DFT results

With r2SCAN+rVV10, we obtain for C12H12BiBr3N2 (space group #2) a minimum H–C interatomic distance of 1.08 Å, a minimum N–C interatomic distance of 1.34 Å, a closest C–C contact distance of 1.38 Å, a minimum N–Bi interatomic distance of 2.52 Å, a minimum Bi–Br interatomic distance of 2.70 Å and a minimum H–Br interatomic distance of 2.90 Å.
With DFT-r2SCAN, we obtain for EuSbO4 (space group #14) a minimum Sb–O interatomic distance of 1.95 Å and a minimum Eu–O interatomic distance of 2.28 Å.
Calculations on the Ca-Ag-Au-In compound CaAgAu4In2 (space group #166) with DFT-r2SCAN yield a minimum Ag–Au interatomic distance of 2.82 Å, a minimum Au–In interatomic distance of 2.83 Å and a minimum Ca–Au interatomic distance of 3.09 Å.
Calculations on Cr4Zr3NbF24 (space group Pm) with r2SCAN+U yield a minimum Nb–F interatomic distance of 1.92 Å, a minimum Zr–F interatomic distance of 1.96 Å and a minimum Cr–F interatomic distance of 1.99 Å.
Calculations on the Ti-V-Rh compound Ti3VRh2 (space group #65) with DFT-r2SCAN yield a minimum Ti–V interatomic distance of 2.65 Å and a minimum Ti–Rh interatomic distance of 2.68 Å.
Calculations on CrSbTe (space group P213) with DFT-r2SCAN yield a minimum Cr–Sb interatomic distance of 2.77 Å and a minimum Cr–Te interatomic distance of 2.78 Å.
With r2SCAN+rVV10, we obtain for the La-Al-Bi compound LaAlBi2 (space group #191) a closest Al–Al contact distance of 2.55 Å, a minimum Al–Bi interatomic distance of 2.91 Å, a closest Bi–Bi contact distance of 3.23 Å and a minimum La–Bi interatomic distance of 3.34 Å.
Calculations on CdH2Se2O8 (space group P21/c) with DFT-r2SCAN yield a minimum H–O interatomic distance of 0.99 Å, a minimum Se–O interatomic distance of 1.61 Å and a minimum Cd–O interatomic distance of 2.25 Å.
Calculations on the zirconium titanium nitride Zr3TiN (space group #12) with DFT-r2SCAN yield a minimum Ti–N interatomic distance of 2.04 Å and a minimum Zr–N interatomic distance of 2.21 Å.
With DFT-r2SCAN, we obtain for the cesium sodium scandium fluoride Cs2NaSc3F12 (space group #166) a minimum Sc–F interatomic distance of 1.96 Å, a minimum Na–F interatomic distance of 2.30 Å and a minimum Cs–F interatomic distance of 3.08 Å.
Calculations on the nickel palladium boride NiPdB (space group #43) with DFT-r2SCAN yield a minimum Ni–B interatomic distance of 2.02 Å and a minimum Pd–B interatomic distance of 2.17 Å.
Calculations on the Mg-Al compound MgAl5 (space group #38) with DFT-r2SCAN yield a closest Al–Al contact distance of 2.78 Å and a closest Mg–Mg contact distance of 2.86 Å.
With r2SCAN+rVV10, we obtain for the potassium thallium iodide KTlI2 (space group #166) a minimum K–I interatomic distance of 3.49 Å and a minimum Tl–I interatomic distance of 3.50 Å.
With r2SCAN+rVV10, we obtain for Ag4ICl8 (space group C2/m) a minimum Ag–Cl interatomic distance of 2.43 Å and a minimum I–Cl interatomic distance of 2.56 Å.
Calculations on the V-Ni compound V2Ni3 (space group #63) with DFT-r2SCAN yield a minimum V–Ni interatomic distance of 2.44 Å.
With r2SCAN+rVV10, we obtain for Y2NBrCl2 (space group C2/m) a minimum Y–N interatomic distance of 2.23 Å, a minimum Y–Cl interatomic distance of 2.73 Å and a minimum Y–Br interatomic distance of 2.89 Å.
With DFT-r2SCAN, we obtain for the Nb-Mn-Ni compound NbMn2Ni9 (space group #123) a minimum Mn–Ni interatomic distance of 2.49 Å, a closest Ni–Ni contact distance of 2.51 Å and a minimum Nb–Ni interatomic distance of 2.54 Å.
With DFT-r2SCAN, we obtain for La2Cr2C2N (space group #12) a minimum Cr–N interatomic distance of 1.86 Å, a minimum Cr–C interatomic distance of 2.00 Å and a minimum La–N interatomic distance of 2.57 Å.
With r2SCAN+rVV10, we obtain for the gallium telluride Ga2Te3 (space group #14) a minimum Ga–Te interatomic distance of 2.56 Å.
With DFT-r2SCAN, we obtain for the calcium manganese cobalt germanide CaMnCoGe2 (space group #119) a minimum Co–Ge interatomic distance of 2.42 Å, a minimum Mn–Ge interatomic distance of 2.42 Å and a minimum Ca–Ge interatomic distance of 3.15 Å.
With DFT-r2SCAN, we obtain for Ni24Ir5 (space group I-43m) a closest Ni–Ni contact distance of 2.31 Å and a minimum Ni–Ir interatomic distance of 2.45 Å.
Calculations on C7H4N4O3Zn (space group P21/c) with r2SCAN+rVV10 yield a minimum C–H interatomic distance of 1.08 Å, a minimum C–O interatomic distance of 1.23 Å, a minimum C–N interatomic distance of 1.30 Å and a minimum Zn–N interatomic distance of 1.95 Å.
With DFT-r2SCAN, we obtain for the Ta-Pd compound Ta8Pd (space group #139) a closest Ta–Ta contact distance of 2.83 Å and a minimum Ta–Pd interatomic distance of 2.85 Å.
Calculations on the sodium lithium cadmium bromide NaLiCdBr4 (space group #74) with r2SCAN+rVV10 yield a minimum Li–Br interatomic distance of 2.50 Å, a minimum Cd–Br interatomic distance of 2.72 Å and a minimum Na–Br interatomic distance of 2.86 Å.
Calculations on the rubidium titanium chloride RbTiCl4 (space group #15) with r2SCAN+U+rVV10 yield a minimum Ti–Cl interatomic distance of 2.34 Å and a minimum Rb–Cl interatomic distance of 3.16 Å.
With r2SCAN+rVV10, we obtain for ordered La2Se0.5S2.5 (space group #71) a minimum La–S interatomic distance of 2.80 Å and a minimum La–Se interatomic distance of 3.02 Å.
With DFT-r2SCAN, we obtain for the Zr-Fe-Rh-In compound ZrFeRhIn (space group #216) a minimum Fe–In interatomic distance of 2.79 Å, a minimum Zr–Fe interatomic distance of 2.79 Å and a minimum Zr–Rh interatomic distance of 2.79 Å.
Calculations on SrCu2SiSe4 (space group #23) with DFT-r2SCAN yield a minimum Si–Se interatomic distance of 2.29 Å, a minimum Cu–Se interatomic distance of 2.33 Å and a minimum Sr–Se interatomic distance of 3.28 Å.
With r2SCAN+rVV10, we obtain for the rubidium samarium actinium selenide Rb2SmAcSe4 (space group #10) a minimum Sm–Se interatomic distance of 2.95 Å, a minimum Ac–Se interatomic distance of 3.09 Å and a minimum Rb–Se interatomic distance of 3.40 Å.
Calculations on the Ca-Rh-Zn compound CaRh2Zn3 (space group #191) with DFT-r2SCAN yield a minimum Rh–Zn interatomic distance of 2.52 Å and a minimum Ca–Rh interatomic distance of 3.01 Å.
With r2SCAN+U, we obtain for Ba2LaCu2CoO7 (space group #47) a minimum Co–O interatomic distance of 1.79 Å, a minimum Cu–O interatomic distance of 1.97 Å, a minimum La–O interatomic distance of 2.51 Å and a minimum Ba–O interatomic distance of 2.79 Å.
Calculations on the Sr-Hg-Tl compound Sr4HgTl3 (space group #139) with DFT-r2SCAN yield a minimum Sr–Hg interatomic distance of 3.48 Å and a minimum Sr–Tl interatomic distance of 3.48 Å.